Crystal; Symmetry; Case; measured; Theory; Total magnetic moment per atom [μB/atom]
CoNb; No. 221; lattice fixed to that of CoV; -; DFT (PBEsol); 0.00
cubic LaFeO3; Pm-3m; -; LaFeO3 (orthorhombic perovskite, Pnma): saturation moment per atom = 0.0088 μB (single crystal, in a saturating field, weak ferromagnetic moment of canted antiferromagnet); TM; 0.53